DFT results

Cu in bcc Ta at the Σ = 3 symmetric tilt boundary, GB plane (111), rotation axis [1-10], 1 solute atom per 0.76 nm² by RPBE (remark: the same calculation in r2SCAN missed its lab check) => E_seg,min (from a bulk Ta substitutional site, negative if bound) -1.18 eV